Computed values

HfFeGa5 [P4/mmm], -3.6% [100] uniaxial strain by r2SCAN -> c-axis lattice parameter 6.724 Å, ρ 8.973 g cm⁻³, mean nearest-neighbour distance 2.511 Å, min. Ga–1NN distance 2.361 Å, distance from Ga to its farthest first-shell neighbor 2.911 Å, average strain perpendicular to the loading direction 0.878 %
SiSSe [Cc] by HSE06 -> c-axis lattice parameter 5.917 Å, ρ 3.119 g cm⁻³, mean nearest-neighbour distance 2.187 Å, average distance from Si to its 4 nearest neighbors 2.211 Å [expt.: SiSSe (phase not stated): density 2.63 g/cm³ (orthorhombic, shock-synthesised)]